First-principles data

- Mg₂Ir₅CoB₂ in P4/mbm, tetragonal: r²SCAN unit-cell edge length a 9.379 Å, c 2.899 Å
- Ca₂Ag₅Zn₂ in P4/mmm, tetragonal, Au replacing Zn, 1 of 8 replaced: r²SCAN unit-cell edge length a 4.298 Å, c 9.867 Å, mean distance between the dopant and its 5 nearest neighbours 2.725 Å, change in cell volume per atom 0.488 %
- Sc₂HfIn in P4/mmm, tetragonal: GGA-PBEsol unit-cell edge length a 3.240 Å, c 8.374 Å
- wurtzite ZnS in P63mc, Na substituting for Zn, 1 in 18: r²SCAN unit-cell edge length a 3.825 Å, c 6.283 Å, mean distance between the dopant and its 4 nearest neighbours 2.574 Å, change in cell volume per atom 1.615 %
- Mg₂SnGeN₄ in Pmn2₁, orthorhombic, Si replacing Sn, 1 of 4 replaced: r²SCAN unit-cell edge length a 6.431 Å, lattice parameter b 5.821 Å, c 5.266 Å, mean distance between the dopant and its 4 nearest neighbours 1.790 Å, change in cell volume per atom -3.280 %
- HfTi2B4 in Immm, Zr substituting for Ti, 1 in 10: r²SCAN unit-cell edge length a 3.101 Å, lattice parameter b 3.379 Å, c 14.01 Å, mean distance between the dopant and its 7 nearest neighbours 2.459 Å, change in cell volume per atom 1.677 %
- La₆BiSb₃Te₂ in P1̄, triclinic, K replacing La (next to 1 Bi, 3 Sb and 2 Te), 1 of 18 replaced: r²SCAN unit-cell edge length a 4.653 Å, lattice parameter b 9.309 Å, c 10.41 Å, mean distance between the dopant and its 6 nearest neighbours 3.388 Å, change in cell volume per atom 1.105 %
- AgAuAl₂O₄ in P6̄m2, hexagonal, Ge replacing Al, 1 of 8 replaced: r²SCAN unit-cell edge length a 2.887 Å, c 12.53 Å, mean distance between the dopant and its 6 nearest neighbours 1.917 Å, change in cell volume per atom 2.138 %
- Ga₂SeS in Imm2, orthorhombic: r²SCAN+D3(BJ) unit-cell edge length a 3.666 Å, lattice parameter b 31.70 Å, c 6.344 Å, ρ 4.512 g cm⁻³, average nearest-neighbor distance 2.362 Å, avg. interlayer spacing 7.926 Å
- Hf2TaS4Se2 in P3m1: r²SCAN+rVV10 unit-cell edge length a 3.587 Å, c 18.02 Å
- La₅AgIn₄ in P4/mmm, tetragonal: r²SCAN unit-cell edge length a 3.779 Å, c 21.20 Å, ρ 6.922 g cm⁻³, average nearest-neighbor distance 3.393 Å, min. internuclear distance 3.320 Å
- B20 CoSi: GGA-PBEsol unit-cell edge length a 4.386 Å [lab value: a = 4.43 Å (cubic)]